First-principles data

DD-r²SCANH with spin-orbit coupling gives orthorhombic RbLiBeF4 (space group Pna21) a computed Eg of 13.38 eV.